Calculated properties

Calculations on the band of the Si-Si stretch of SiH2 bonded to Cl and Si (mixed with the motion of the slab's own bonds; one mode per cell) at the reacting site after the step SiH3Cl(g) → SiH2Cl* + H* (at the two atoms of one dimer (bare Si and bare Si)) on clean Si(001)-(2×1) surface (cell area 2.4 nm²) with r²SCAN+rVV10 (remark: not checked against measurements; this method's intensities are noisy on Si and Ge, and weak ones by twofold or more; the product may have lower forms) yield a per-cell infrared absorption intensity for light polarized normal to the surface of 0.2 km/mol.
Calculations on the band of the O-H stretch of OH bonded to Si (2 modes per cell) at the reacting site before the step O-H* + Hf(NEtMe)4 → O-Hf(NEtMe)3* + HNEtMe on a-SiO2 (4.1 OH/nm²) (cell area 1.5 nm²) with r²SCAN+rVV10 (remark: not checked against measurements; one small patch, and a learned potential made the glass) yield a per-cell infrared absorption intensity for light polarized normal to the surface of 65 km/mol.